Crystal, Symmetry, Method, Shortest Y–Br bond length [Å], Shortest K–Br bond length [Å], Shortest Fr–Br bond length [Å]
Fr2KYBr6, Fm-3m, r²SCAN+rVV10, 2.77, 3.06, 4.13